Computed values

Formula & Symmetry & Case & Theory & Remark & Result & lab value \\
\hline
AlInSc & P$\bar{6}$m2 & (11$\bar{2}$0)-oriented surface, film thickness 7.0 Å & r²SCAN & - & surface energy 1.00 J/m² & - \\
Zr3O & R-3c & Bi substituting for Zr, 1 in 24 & GGA-PBEsol & - & density of states within about 0.4 eV of the Fermi level 0.665 states/eV per atom & - \\
corundum-type In2O3 & R-3c & - & r2SCAN+D3(BJ) & - & calculated widest gap near the Fermi level 1.766 eV; calculated gap between filled and empty levels 1.766 eV & band gap = 3.0 eV (corundum type, approximate) \\
Ga$_{4}$CuAg & P4/mmm & Pb substitutional on Ag, 1 in every 4 substituted & TM & doubtful: it includes the strain energy of another functional's geometry & substitution energy 0.75 eV & - \\
Mn6Fe4CoGe & Amm2 & - & GGA-PBEsol & - & volume 11.0 Å³ per atom & - \\
InAl5N5P & P3m1 & neutral O interstitial, 48-atom cell & GGA-PBEsol & - & density of states within about 0.4 eV of the Fermi level 0.065 states/eV per atom & - \\
YBiO2F2 & P-4m2 & neutral O interstitial, 24-atom cell, from the pure elements & SevenNet-0 (machine-learned potential) & - & formation energy 1.13 eV & - \\
PdTa$_{2}$S$_{6}$ & C2/m & - & TM & doubtful: it includes the strain energy of another functional's geometry & formation energy -0.93 eV per atom & - \\
AlCdAgTe$_{3}$ & Cm & Co substitutional on Al, 1 in every 6 substituted & HSE06+SOC & - & largest spin moment on one atom 2.449 μB; largest orbital moment on one atom, in size 0.244 μB & - \\
Sn$_{4}$AgRu & Fmmm & neutral Ag-on-Ru antisite defect, 24-atom supercell, elemental reference states & PET-OMAD-S (machine-learned potential) & - & formation energy 1.02 eV & - \\
La2GaTe & R-3m & - & MACE-MPA-0 (machine-learned potential) & without LO-TO splitting & highest zone-center phonon frequency 122 cm⁻¹ & - \\
InAuMg & F$\bar{4}$3m & Sn substitutional on In, 1 in every 16 substituted & MACE-MPA-0 (machine-learned potential) & - & substitution energy -0.16 eV & - \\
Ni$_{5}$As & C2/m & - & HSE & doubtful: it includes the strain energy of another functional's geometry & formation energy -0.04 eV per atom & - \\
Cr4Fe8AlGa3 & P-43m & - & r²SCAN & - & net magnetic moment 1.88 μB per atom & - \\
ZnAgPd$_{3}$ & C2/m & - & PET-MAD-S 1.6 (machine-learned potential) & - & formation energy -0.30 eV per atom & - \\
Ni2CuAl & I4/mmm & (100) surface, 9.3 Å film & HSE & - & calculated band gap 0.00 eV & - \\